With HSE06, we obtain for chalcopyrite ZnGeAs2 (I-42d) a calculated least direct gap of 1.12 eV. In experiments on it, the band gap is 1.16 eV (chalcopyrite).